Calculated properties

- aqueous conversion of [Sr(C4H4O6)(H2O)7] (capped square antiprismatic, singlet, ligand bound by 2 carboxyl O, protonated at alcohol O ×2) to [Sr(C4H4O6)(H2O)5] (dodecahedral, singlet, ligand bound by 2 alcohol OH and 1 carboxyl O, protonated at coordinated alcohol O ×2), balanced by liquid water; ligand, in any protonation state: L-tartrate: ωB97M-V/SMD//B3LYP-D4 with no outer waters (remark: not checked against measurements) ΔG° at 25 °C -17.5 kJ/mol